Q: What does PBEsol give for pyrite-type SnN2(001) surface (10.2 Å slab) (remark: doubtful: the gap is so narrow that the bands may be crossed or inverted)?
A: The computed minimum direct band gap is 0.628 eV.

Q: What does r²SCAN give for In3Ir(100) surface (space group No. 62) (11.2 Å slab)?
A: The mean nearest-neighbour distance is 2.718 Å, the film thickness measured between the outermost atomic centers is 10.67 Å and the shortest interatomic contact is 2.665 Å.

Q: What does optB88-vdW give for the neutral S vacancy (next to 1 Hf and 2 Re) in Re3HfS4Te4 (space group No. 160) (24 atoms per supercell, pure elements as reference) (remark: doubtful: it includes the strain energy of another functional's geometry)?
A: The formation enthalpy is 3.71 eV.

Q: What does r2SCAN+D3(BJ)-ATM give for ZnAg2Si2 (space group No. 12)?
A: The mean atomic volume is 17.7 Å^3/atom.

Q: What does MACE-MPA-0 (machine-learned potential) give for a neutral Mn-on-Rh antisite in MnRhAs (space group P63mc) (36-atom cell, from the pure elements)?
A: The formation enthalpy is 0.50 eV.

Q: What does GW (G0W0 from r2SCAN) give for Na2Li4W3O12 (space group P-1) (remark: doubtful: the k-mesh, or the interpolation on it, may be too coarse)?
A: The computed electronic band gap is 7.19 eV.

Task: estimate the r²SCAN result for a Ta dopant on a Zr site in ZrSrTeO6 (space group No. 149) (1 of 6 replaced).
Answer: length of lattice vector a 5.411 Å, lattice constant c 5.276 Å, doped-site bond distance d_avg, averaged over the 6 nearest neighbours 2.004 Å and relative change in mean atomic volume -0.031 %

Q: What does r²SCAN give for the neutral Ge vacancy (site 3 of 3) in Sn3Ge5 (space group No. 25) (32-site supercell)?
A: The average outward relaxation of the first-neighbor shell around the defect is -0.526 Å and the greatest distance moved by any host atom is 2.178 Å.

Task: estimate the PBEsol result for Fe substituting for Co in CoB (space group I41/amd) (1 in 16) (remark: doubtful).
Answer: total spin moment per cell 2.776 μB

Q: What does r²SCAN give for a C dopant on an As site (site 1 of 4) in AlGa7As8 (space group No. 35) (1 of 16 replaced) (remark: doubtful)?
A: The substitution energy E_sub is 2.60 eV.

Task: estimate the PET-OMAD-S (machine-learned potential) result for Mo3Ta(110) surface (space group No. 225) (13.4 Å slab).
Answer: surface formation energy 3.00 J/m²

Task: estimate the AM05+U result for a Mn dopant on a Ca site in calcium tungstate (space group No. 88) (dopant: Mn, 12.5%).
Answer: total spin moment per cell 4.999 μB and largest on-site spin moment 4.679 μB

Task: estimate the PBEsol result for a neutral Co-on-Sc antisite in ScCoBN (space group P4/nmm) (32-atom cell) (remark: doubtful).
Answer: total spin moment per cell 2.016 μB

Task: estimate the r2SCAN+D3(BJ)-ATM result for neutral antisite Si on the Rh sublattice in RhLaSiN (space group No. 129) (32 atoms per supercell, pure elements as reference).
Answer: formation enthalpy 2.14 eV

Q: What does optPBE-vdW give for Pb2AlTi5 (space group No. 140)?
A: The electronic DOS in a window of about ±0.4 eV centered on the Fermi energy is 1.167 states/eV per atom.

Q: What does HSE06 give for a Ge dopant on a Cu site in CuPt7 (space group No. 225) (1 of 4 replaced)?
A: The electronic DOS in a window of about ±0.4 eV centered on the Fermi energy is 0.841 states/eV per atom.